{"compound": "Y2CuScO6", "space_group": "#2", "method": "DFT-r2SCAN", "net moment [μB per atom]": 0.00}
{"compound": "CaFeB4", "space_group": "#55", "method": "DFT-r2SCAN", "net moment [μB per atom]": 0.00}
{"compound": "W10Sb3Se17", "space_group": "#6", "method": "r2SCAN+rVV10", "remark": "the magnetic order is undecided", "net moment [μB per atom]": 0.01}
{"compound": "La6MgAl3AsSe13", "space_group": "P3", "method": "DFT-r2SCAN", "net moment [μB per atom]": 0.00}
{"compound": "Ti2CS MAX phase", "method": "DFT-r2SCAN", "net moment [μB per atom]": 0.00}
{"compound": "ZnPtSe2", "space_group": "#131", "method": "r2SCAN+rVV10", "net moment [μB per atom]": 0.00}
{"compound": "RhSiTe", "space_group": "#61", "method": "r2SCAN+rVV10", "net moment [μB per atom]": 0.00}
{"compound": "TiAuAl", "space_group": "#194", "method": "DFT-r2SCAN", "net moment [μB per atom]": 0.00}